Simulation summary

## α-cristobalite SiO2(101) slab bearing 4.9 single silanols (≡Si-OH) per square nanometer of surface, band of the rock of CH3 bonded to N (mixed with the antisymmetric N-C stretch of CH3 bonded to N; the 4th highest in wavenumber of 4 such; one mode per cell) at the reacting site after the step O-H* + SiMe2(NMe2)2 → O-SiMe2(NMe2)* + HNMe2, 1.6 nm² cell
r2SCAN+rVV10 results
remark: the product may have lower forms
contrib. of named motion to band: 66 %